Computed values

r²SCAN+U gives CuU2Si2O10(OH)2·6H2O (space group P-1) a NN H–O separation of 0.97 Å, a NN Si–O separation of 1.61 Å, a NN U–O separation of 1.81 Å and a NN Cu–O separation of 1.95 Å.